hexagonal NbSi2(0001) surface, 8.8 Å film by PBEsol → average nearest-neighbor distance ⟨d_NN⟩ 2.565 angstrom, slab thickness between the outermost nuclei 6.606 angstrom, closest atom–atom distance 2.541 angstrom
LuNbSe6 (Pm, No. 6) by PBE+D3(BJ) → a-axis length 5.285 angstrom, lattice parameter b 3.571 angstrom, unit-cell parameter c 9.476 angstrom, mass per unit volume 6.924 g cm⁻³, average nearest-neighbor distance ⟨d_NN⟩ 2.597 angstrom, conventional unit cell angle β 95.81 deg
BiTaNbGe2Sb (Imm2, No. 44) by PBEsol → formation energy per atom -0.2 eV/atom
Mn2FeSn(100) surface (Ama2, No. 40), 6.3 Å film by PBEsol → E_surf 1.8 J m⁻²
Ga4PAs2Sb (Cm, No. 8) by PBEsol → mean interatomic distance between gallium and its 4 nearest neighbouring atoms 2.479 angstrom
pyrite-type CdS2(001) surface, 6.3 Å film by PBE → electron affinity χ 3.9 eV
BeGePAs(11-20) surface (R3m, No. 160), 3.8 Å film by LDA → IP 5.8 eV
TaSi3C2Ge2 (Cm, No. 8), Al at the Si position (site 1 of 3), 1 in 9 by PBEsol → substitution energy E_sub 0.1 eV
SiGe (P6_3mc, No. 186) by AM05 (remark: doubtful: it includes the strain energy of another functional's geometry) → formation energy per atom 0.0 eV/atom
MgCd2O3 (P-3m1, No. 164), neutral Mg vacancy, 24-atom cell by PBE → average outward relaxation of the first-neighbor shell around the defect 0.188 angstrom, largest host-atom relaxation distance 0.188 angstrom
NbNiAl2 (I-4m2, No. 119) by MACE-MPA-0 (machine-learned potential) → mean atomic volume 15 Å³ per atom
B11 TiAg (P4/nmm, No. 129), In at the Ag position, 6.25% In by r²SCAN → density of electronic states g(E) within roughly 0.4 eV on either side of the Fermi level 0.511 states/eV per atom
fluorite-type Al2Cu by PBE → formation energy per atom -0.2 eV/atom; vs experiment: Al2Cu (θ, I4/mcm): formation enthalpy -40.2 kJ/mol, or -0.139 eV/atom
GaPO4(100) surface (I-4, No. 82), 7.4 Å film by PBE (remark: doubtful: it includes the strain energy of another functional's geometry) → E_surf 0.9 J m⁻²
FeNi4 (C2/m, No. 12) by PBE → closest atom–atom distance 2.489 angstrom
WN (P63mc) by r²SCAN → density of electronic states g(E) within roughly 0.4 eV on either side of the Fermi level 0.632 states/eV per atom